DFT results

YMoSe3 [P3m1, trigonal], [11-20] axis strained uniaxially by +1.5% | PBE+D3(BJ) | strain averaged over the two transverse directions: -0.487 %
Si5Ge3Sn2 [R3m], +1.2% uniaxial strain along [0001] | r²SCAN | strain averaged over the two transverse directions: -0.201 %
2H-WTe2 [P63/mmc], +1.5% uniaxial strain along [1-100] | rVV10 | strain averaged over the two transverse directions: -0.307 %
IGZO [R3m, rhombohedral], [0001] axis strained uniaxially by -4.5% | PBEsol | strain averaged over the two transverse directions: 1.621 %
W2Se3Te [P3m1], +2.4% uniaxial strain along [1-100] | rev-vdW-DF2 | strain averaged over the two transverse directions: -0.430 %
ordered Cd0.75Mg0.25Se0.75Te0.25 [P3m1, trigonal], [11-20] axis strained uniaxially by +1% | PBEsol | strain averaged over the two transverse directions: -0.362 %
PX-phase lead titanate, [001] axis strained uniaxially by +1% | PBE | strain averaged over the two transverse directions: -0.456 %
VSn2S5Se [P3m1, trigonal], [1-100] axis strained uniaxially by -2.4% | rev-vdW-DF2 | strain averaged over the two transverse directions: 0.696 %
B2AsSb [R3m, rhombohedral], [0001] axis strained uniaxially by +1% | PBEsol | strain averaged over the two transverse directions: -0.123 %
Ta2Nb2C3Si [R3m], -0.75% uniaxial strain along [0001] | LDA | strain averaged over the two transverse directions: 0.230 %
Zn2TiSnO6 [R3], +1% uniaxial strain along [0001] | PBEsol | strain averaged over the two transverse directions: -0.267 %
wurtzite CdS [P63mc], -0.8% uniaxial strain along [11-20] | PBEsol | strain averaged over the two transverse directions: 0.289 %
BaAl4 [I4/mmm, tetragonal], [001] axis strained uniaxially by -0.75% | r²SCAN | strain averaged over the two transverse directions: 0.209 %
Ga2AsBi [P3m1, trigonal], [1-100] axis strained uniaxially by -2% | PBE | strain averaged over the two transverse directions: 0.503 %
kesterite Cu2ZnSnSe4 [I-4], -4.5% uniaxial strain along [001] | PBE | strain averaged over the two transverse directions: 1.761 %
ordered Mg0.5Cd0.5SnO3 [R3, rhombohedral], [0001] axis strained uniaxially by +4.5% | r²SCAN | strain averaged over the two transverse directions: -0.846 %